MoSi2-type Ti2Pd in I4/mmm, (101) surface, 5.9 Å film | r2SCAN+SOC | density of states N(E) averaged over approximately E$_F$ ± 0.2 eV: 1.204 states/eV per atom
CrWCN in #156, (11-20) slab, 4.2 Å thick layer | SCAN+rVV10 | density of states N(E) averaged over approximately E$_F$ ± 0.2 eV: 0.575 states/eV per atom | spin polarization P close to the Fermi level: -15.74 % | largest local spin magnetic moment μ$_{spin}$: 1.527 μ_B
Sc$_3$BiTe$_2$ in #139 | LDA | density of states N(E) averaged over approximately E$_F$ ± 0.2 eV: 0.667 states/eV per atom
TiV$_2$ in #139, (110) slab, 6.4 Å thick layer | PBEsol | density of states N(E) averaged over approximately E$_F$ ± 0.2 eV: 1.784 states/eV per atom
Mn$_2$AlSi, thin (100)-oriented layer, around 8 Å in thickness, indices relative to the ordered structure's axes | HSE06 | density of states N(E) averaged over approximately E$_F$ ± 0.2 eV: 0.262 states/eV per atom | spin polarization P close to the Fermi level: 0.65 % | largest local spin magnetic moment μ$_{spin}$: 3.629 μ_B
Cu$_4$Al in #87, (110) slab, 12.2 Å thick layer | N12 | density of states N(E) averaged over approximately E$_F$ ± 0.2 eV: 0.301 states/eV per atom
W$_2$Cr in #139, (110) slab, 10.8 Å thick layer | HSEsol | density of states N(E) averaged over approximately E$_F$ ± 0.2 eV: 0.556 states/eV per atom
RhBi$_4$ in #125, (110) slab, 19.9 Å thick layer | r2SCAN+SOC (remark: doubtful) | density of states N(E) averaged over approximately E$_F$ ± 0.2 eV: 0.508 states/eV per atom